Simulation summary

[DFT-LDA] InCsSe2 in C2/c, #15: ΔHf = -0.9 eV atom⁻¹